Simulation summary

Formula, Case, Method, Remark, "Log10 of the equilibrium fractional coverage by the intact molecule, ignoring reactions (400 °C)"
amorphous SiO2 surface bearing 4.1 OH groups per nm², "MoOF4 adsorbed on a full inhibitor layer of acetic acid (bound by AcOH + OH* → C2H3O2* + H2O; 3.4 per nm²), less one molecule per cell,, 1.45 nm² cell, gas at 10 Pa", transition-state theory on HSE06-D3(BJ)//r²SCAN+rVV10, not checked against measurements; one patch of a glass that a learned potential made; the slab has a lower form; with estimated vibrations, -6.4